{"formula": "InGaAlN3", "sg": "P3m1", "xc": "PBEsol", "hole mass (harmonic mean over directions) [m_e]": 0.504}
{"formula": "cotunnite (PbCl2)", "sg": "Pnma", "case": "+0.75% biaxial strain in the (010) plane", "xc": "LDA", "hole mass (harmonic mean over directions) [m_e]": 3.484}